crystal; system; theory; remark; result
surface reaction WCl6(ad) → WCl5(ad) + Cl(ad) on the Si termination of tetragonal WSi2(112) in the presence of preadsorbed Si (14.5 atoms per nm²); 1.24 nm² of surface per periodic cell; optB88-vdW//rev-vdW-DF2; "the same calculation in rev-vdW-DF2 missed its lab check on clean surfaces' barriers; the layer rearranges into a lower form than its reference; an adsorbed state may be short-lived; the search may have missed a lower arrangement of the layer"; activation energy from the adsorbed reactant 0.05 eV
the reaction BH2OC(CH3)(CHC(CH3)(O))* → acac* + BH2* on Mo(111); acac: acetylacetonate; optB88-vdW//rev-vdW-DF2; "the same calculation in rev-vdW-DF2 missed its lab check; a lower, chelated state may have been missed"; activation energy from the adsorbed reactant 0.24 eV
reaction SiH3N(CH3)2* → SiH2N(CH3)2* + H* on Si-terminated CoSi2(111) precovered with 2.7 Me-amd per nm²; 1.49 nm² cell, Me-amd: N,N'-dimethylacetamidinate; rev-vdW-DF2; "this method missed its lab check on clean surfaces' barriers; an adsorbed state may be short-lived; the layer has a lower arrangement that the search missed"; activation energy from the adsorbed reactant 0.68 eV
the reaction Ir(hfac)(CO)2* → Ir(CF3C(O)CC(CF3)O)(CO)2* + H* on Ir(111) precovered with 5.0 O per nm²; 1.61 nm² cell, hfac: hexafluoroacetylacetonate; r2SCAN+rVV10//rev-vdW-DF2; "the same calculation in rev-vdW-DF2 missed its lab check on clean surfaces' barriers; the barrier may be far too high, as the path may not begin at the reactant's lowest pose"; "activation energy from the adsorbed reactant 1.09 eV; apparent activation energy relative to the gas-phase reactant -1.98 eV; coverage-induced shift of the transition-state energy from its clean-surface value, both relative to the gas phase 0.59 eV"